DFT results

With rev-vdW-DF2, we obtain for W(CH3)(CH)(a) → W(CH3)(a) + CH(a) on the tungsten (110) surface (remark: this method puts whole depositions too far uphill) a reaction energy at infinite separation of the adsorbed species of 0.15 eV.